Computed values

Crystal  Space group  experimental value  Theory  Result
rock-salt scandium monosulfide  #225  density 3.59 g/cm³ (pycnometry)  PBE  density 3.60 g cm⁻³; cohesive energy 5.48 eV/atom; N(E$_F$) 0.54 per eV per atom
AgPbVO$_4$  #2  -  r²SCAN  magnetic moment per atom 0.0 μ_B/atom
TlLaTe$_2$  #194  -  r²SCAN  volume 39 Å³/atom
FeVO$_3$  #161  FeVO3 (phase not stated): saturation moment per atom 0.03 μB (4.2 K, at 11 kG, weak net moment, vibrating coil magnetometer)  r2SCAN+rVV10  magnetic moment per atom 0.6 μ_B/atom
YPtIn  #62  -  r²SCAN  magnetic moment per atom 0.0 μ_B/atom
Lu$_2$VMoO$_7$  #74  -  r2SCAN+U  ΔH$_f$ -3.0 eV/atom
Pd$_8$P  #189  -  PBEsol  magnetic moment per atom 0.0 μ_B/atom
Ni$_3$MoTe$_4$  #215  -  r²SCAN  magnetic moment per atom 0.2 μ_B/atom
TiNiGe  P63/mmc  -  r²SCAN  ΔH$_f$ -0.6 eV/atom
Ba6Cr5SiO16  R3  -  HSE06  calculated VBM–CBM gap 2.9 eV
Cs$_2$CdI$_4$ (cesium tetraiodocadmate)  #121  -  r2SCAN+rVV10  B$_0$ 9 GPa; shear modulus 6 GPa; elastic modulus 15 GPa
FeRh$_2$O$_5$H  #164  -  r2SCAN+rVV10  maximum magnetic moment on an individual atom 3.49 Bohr magnetons; volume magnetization μ$_{0M}$ 0.00 T; energy by which FM order is favored over the best competing order -363 meV per magnetic atom